Calculated properties

crystal & space group & system & theory & calculated bandgap [eV] \\
\hline
Zn$_{2}$Hg$_{2}$SeTe$_{3}$ & P3m1 & - & DFT (PBEsol) & 0.0 \\
Rb$_{4}$F$_{3}$Br & Pmmm & - & PBEsol0 & 6.3 \\
SiTe$_{2}$ & I4/mcm & - & HSE06+D3 & 1.0 \\
Ni$_{5}$Cu$_{3}$In$_{4}$ & P3m1 & at 12 GPa & DFT-LDA & 0.0 \\
MgLa$_{3}$O & Pm$\bar{3}$m & -1% uniaxial strain along [001] & hybrid DFT (HSE06) & 0.0 \\
Ag7Pb3 & C2/m & at 10 GPa & rev-vdW-DF2 & 0.0 \\
CrSn$_{2}$ & P6$_{2}$22 & - & DFT (PBEsol) & 0.0 \\
Al$_{3}$Te$_{2}$Se$_{2}$ & C2/m & - & hybrid DFT (HSE06) & 0.0 \\
YIn$_{5}$AlN$_{7}$ & R3m & +2% biaxial strain in the (0001) plane, other dimensions held & GW (G0W0 from PBEsol) & 0.9 \\
Co2Ni3Si10 & Immm & +1.2% biaxial strain in the (001) plane & revTPSS & 0.0 \\
perovskite cesium cadmium fluoride & - & - & evGW0@r2SCAN & 6.7 \\
thoreaulite (Ta$_{2}$SnO$_{6}$) & - & at 20 GPa & hybrid DFT (HSE06) & 2.2 \\
tetragonal pentaerythritol (C$_{5}$H$_{12}$O$_{4}$) & - & - & DSH & 9.5 \\
Mo$_{2}$Re$_{2}$S$_{7}$Te & Pm & - & HSE06+D3(BJ) & 0.0 \\
SrPbGe$_{2}$O$_{6}$ & Fm$\bar{3}$m & - & M06-2X & 5.4 \\
AuAg & Pm$\bar{3}$m & - & hybrid DFT (HSE06) & 0.0 \\
KLiNb$_{2}$S$_{6}$ & R3 & - & DFT (PBEsol) & 1.1 \\
MgPd$_{5}$In$_{2}$ & I4/mmm & - & hybrid DFT (HSE06) & 0.0 \\
Sc$_{2}$C & P$\bar{3}$m1 & - & hybrid DFT (HSE06) & 0.0 \\
Zr4Ru2NiGa & R-3m & +1.6% uniaxial strain along [0001] & DFT (PBEsol) & 0.0 \\
Fe$_{7}$Pt$_{2}$Pd$_{5}$ & P4/mmm & - & AM05 & 0.0 \\
BaCuSO & Pmmm & -1.5% uniaxial strain along [001] & hybrid DFT (HSE06) & 0.0 \\
Co$_{3}$CuAl$_{4}$ & P4/mmm & - & PBEsol+SOC & 0.0 \\
Ca2Al3Ga5 & Amm2 & +2% biaxial strain in the (010) plane & hybrid DFT (HSE06) & 0.0 \\